Calculated properties

According to r²SCAN, VCoGa$_{5}$ in P4/mmm has a mean Bader charge (V) of 0.89 e, a mean Bader charge (Co) of -0.57 e and a mean Bader charge (Ga) of -0.06 e.